First-principles data

orthorhombic Pt6Ti5W in #65, in the unit cell of WRu6Ti5 by DFT-HSE06 => calculated VBM–CBM gap 0.00 eV
MgTiRh4Zn2 in P4/mmm, +2.4% shear strain between [100] and [001] by DFT-HSE06 => calculated VBM–CBM gap 0.00 eV
rhombohedral Cl6InNa2Sc in #146 by mTASK => calculated VBM–CBM gap 3.57 eV
Mg2Cd3S3Se2 in Imm2, -0.5% uniaxial strain along [001] by DFT-r2SCAN => calculated VBM–CBM gap 1.89 eV
trigonal C5Mo2Si2W in #156 by LDA (VWN) => calculated VBM–CBM gap 0.00 eV
Mg2HgZn2Te5 in R3m by AK13 => calculated VBM–CBM gap 1.36 eV
orthorhombic thiourea (CH4N2S) in #26, at a pressure of 4 GPa by r²SCAN0 => calculated VBM–CBM gap 5.18 eV
tetragonal Ge3MoW4 in #140, in the unit cell of Nb4MoGe3 by DFT-HSE06 => calculated VBM–CBM gap 0.00 eV
rhombohedral niobium disulfide (NbS2) in #166, -1% axial strain in the [11-20] direction by HISS => calculated VBM–CBM gap 0.00 eV [experiment: unstrained NbS2 (phase not stated): band gap = 0 eV (a metal, no gap)]
monoclinic AlGaPSb in #6 by r²SCAN+rVV10 => calculated VBM–CBM gap 0.28 eV
orthorhombic CGeSn in #46 by DFT-r2SCAN => calculated VBM–CBM gap 0.00 eV
tetragonal Ba2CdF6 in #139, in the unit cell of Ba2MgF6 by HSEsol => calculated VBM–CBM gap 5.36 eV
C8H4As2 in P21/c by DSH => calculated VBM–CBM gap 3.01 eV
tetragonal indium bismuthide (InBi) in #129 by sX-LDA => calculated VBM–CBM gap 0.00 eV
monoclinic NbReSe4 in #6 by HSE06+D3(BJ) => calculated VBM–CBM gap 1.10 eV
tetragonal AlInTe2 in #140 by DFT-PBEsol => calculated VBM–CBM gap 0.00 eV